According to r2SCAN, Cu2Ag8In (#12) has an E_form of 0.05 eV/atom.
According to r2SCAN+rVV10, C10H14S2 (C2/c) has an energy above hull (E_hull) of 100 meV per atom, an atomisation energy per atom of 4.53 eV/atom and a volumetric mass density of 1.32 g cm⁻³.
At the r2SCAN level, Ho2Pd2Pb (#127) (remark: metallic, and in good metals electrons carry most of the heat) shows an electronic thermal conductivity LσT at 300 K (Wiedemann–Franz) of 27 W m⁻¹ K⁻¹, a Pugh's ratio B/G of 2.87, a vl of 3.47 km s⁻¹, a shear wave velocity of 1.69 km s⁻¹, a vm of 1.90 km s⁻¹, a Debye temperature θD of 202 K and a minimum phonon thermal conductivity of 0.49 W m⁻¹ K⁻¹.
At the r2SCAN with spin–orbit coupling level, NaYZn2F8 (#97) shows a spin splitting ΔEVB of 0.00 meV and a conduction-band spin splitting Δc of 0.00 meV.
At the r2SCAN with spin–orbit coupling level, CsNaTe (#129) shows a spin splitting ΔEVB of 0.00 meV, a coefficient α of the SOC-induced valence-band spin splitting of 0.00 eV Å, a conduction-band spin splitting Δc of 0.00 meV and a conduction band spin splitting parameter αc of 0.00 eV Å.
According to r2SCAN+U, Rb2KWF6 (Fm-3m) has an energy separation between the spin-up and spin-down valence band maxima of 4.08 eV and an absolute difference between majority- and minority-spin CBM energies of 0.27 eV.
According to r2SCAN+rVV10, Tl2AuSnI6 (#146) has an E_form of -0.42 eV/atom.
At the r2SCAN level, ordered K1.5Li0.5PbSn (#63) shows an E_form of -0.36 eV/atom.